AlIn2N3 (P3m1), at 5 GPa; PBEsol; calculated lowest direct bandgap 0.379 eV
Hf3Ca2O8 (C2/m), [100]–[010] shear strain: +1.5%; r2SCAN; ε(0) 14.6
SnSi2Ge2O9 (C2); MACE-MPA-0 (machine-learned potential); E_f -2.20 eV/atom
VS2 (R3m); r2SCAN+D3(BJ); density 3.668 g/cm³; average nearest-neighbor distance ⟨dNN⟩ 2.351 angstrom; lattice parameter a 3.169 angstrom; cell length c 17.96 angstrom; average of the 3 shortest interatomic distances from the S site 2.352 angstrom